At the r²SCAN level, Ti₄RuCo₄Ni [P4/mmm, No. 123] (-0.75% equibiaxial strain in (001)) shows a lattice parameter a of 2.992 Å, a length of lattice vector c of 13.98 Å, a calculated density of 7.787 g cm⁻³, a mean nearest-neighbour distance of 2.508 Å, a smallest first-neighbour distance of ruthenium of 2.626 Å and a distance from Ru to its farthest first-shell neighbor of 2.992 Å.

According to HSE06, Mn₄CoGe [Cmmm, No. 65] (remark: doubtful) has a volume of 15.7 Å³/atom.

According to PBEsol, Ir4Sb4SeS3 [R3] has a conduction-band effective mass of 0.69 m_0.

At the r²SCAN level, La₃Zr₃Pd₈ [R3, No. 146] (using the La₃Y₃Pd₈ cell parameters) shows a mean nearest-neighbour distance of 2.740 Å and a mean distance between the zirconium site and the 10 closest atoms of 3.064 Å.

At the HSE06 level, Pb2ZnSnTe4 [P4/mmm] (remark: doubtful: it includes the strain energy of another functional's geometry) shows an E_form of -0.30 eV per atom.

At the rev-vdW-DF2 level, WOBr₂I₂ [P1̄, No. 2] shows a DOS within ~0.4 eV of EF of 0.281 states/eV per atom.

According to HISS, Hf5Ir [C2/m] (on the lattice of Ta5Ir) has a calculated band gap Eg of 0.00 eV.

At the LDA level, Mg₂CuScS₄ [Pmm2, No. 25] (remark: doubtful: it includes the strain energy of another functional's geometry) shows a ΔE relative to the I4̄2m configuration of 48.29 meV/atom.

At the BEEF-vdW level, MnPdNi₄ [F4̄3m, No. 216] (parallel spin configuration) shows a volume of 12.6 Å³/atom.

According to HSE06, ThTeF₂ [Pmmn, No. 59] has a calculated minimum direct band gap of 2.157 eV and a median of the optical transition energies of 5.652 eV.

According to evGW0@r²SCAN, MgZnSSe [Pm, No. 6] (+1.6% equibiaxial strain in (001)) has a calculated minimum direct band gap of 3.794 eV.

At the r²SCAN level, Zr₅Al₂Si₃ [R3̄m, No. 166] shows a volume of 20.9 Å³/atom.

According to PBEsol+DMFT, Ti3Sn [Pm-3m] has a long-time d-shell moment in the paramagnet (maximum over sites) of 0.373 Bohr magnetons, a largest instantaneous d-shell magnetic moment of 1.699 Bohr magnetons and a quasiparticle mass enhancement of 1.352.

According to rev-vdW-DF2, InSb₄S₇ [P3̄m1, No. 164] has a volume of 24.0 Å³/atom.

According to r²SCAN, Ti₃Al₃CN₅ [P3m1, No. 156] has a volume of 9.1 Å³/atom.

At the HSE06 level, SrYMg₄Pt₂ [Amm2, No. 38] shows a volume of 23.2 Å³/atom.

According to HSE06, AuBiAs [P2₁3, No. 198] has an E_form of 0.03 eV per atom.

At the HSE06 level, Cs₂CrBr₆ [Fm3̄m, No. 225] (uniaxial [110] strain of +2%) shows a net magnetic moment μ of 0.22 μB/atom.

According to r²SCAN+D3(BJ), C₁₄H₁₄N₄O₄ [P1̄, No. 2] has a lattice parameter a of 4.624 Å, a length of lattice vector c of 8.868 Å, a calculated density of 1.526 g cm⁻³, a mean nearest-neighbour distance of 1.135 Å and a distance from O to its farthest first-shell neighbor of 1.221 Å.

According to PET-OMat-S (machine-learned potential), Hf₃Ru₄Zn [R3̄m, No. 166] has a lowest Γ-point phonon frequency excluding acoustic modes (imaginary reported as negative) of 93.62 cm⁻¹.

At the rSCAN level, BeZn3TeS3 [R3m] shows a calculated band gap Eg of 1.97 eV.

At the PBEsol+DMFT level, wolframite-type manganese molybdate [P2/c, No. 13] (using the MgMoO₄ cell parameters) shows a long-time d-shell moment in the paramagnet (maximum over sites) of 4.711 Bohr magnetons and a largest instantaneous d-shell magnetic moment of 4.744 Bohr magnetons.

According to MACE-MPA-0 (machine-learned potential), HgIn4Sb4Te [R3m] has a K0 of 40 GPa.

According to mBJ, NaBiSn₂O₆ [Cmm2, No. 35] has a conduction-band effective mass of 0.37 m_0.

At the r²SCAN+rVV10 level, TiIr₂Al₅ [I4/mmm, No. 139] shows an E_form of -0.70 eV per atom.

At the PBEsol level, minium (lead(II,IV) oxide) (-3.6% [110] uniaxial strain, lateral dimensions fixed) shows a conduction-band effective mass of 0.34 m_0.

According to HISS, Sc4SbS2 [Cmcm] (-1.5% biaxial strain in the (001) plane) has a volume of 19.8 Å³/atom.

According to r²SCAN, Cd5Cu [Cmmm] (at 4 GPa) has a DOS within ~0.2 eV of EF of 0.325 states/eV per atom.

According to SevenNet-l3i5 (machine-learned potential), YInCO [P6₃mc, No. 186] has a lowest Γ-point phonon frequency excluding acoustic modes (imaginary reported as negative) of 50.84 cm⁻¹.

At the mBJ level, calcium acetylide [I4/mmm, No. 139] shows a conduction-band effective mass of 0.49 m_0.

At the PBEsol level, ZrCo₂In [Fm3̄m, No. 225] shows a calculated density of 9.088 g cm⁻³, a mean nearest-neighbour distance of 2.679 Å, a lattice parameter a of 6.186 Å and a mean distance between the indium site and the 8 closest atoms of 2.679 Å.

At the r²SCAN+rVV10 level, PtNb₂Se₆ [C2/m, No. 12] (at 2 gigapascals) shows a lattice parameter a of 12.24 Å, a lattice constant b of 3.362 Å, a length of lattice vector c of 10.28 Å, a calculated density of 7.431 g cm⁻³ and a mean nearest-neighbour distance of 2.521 Å.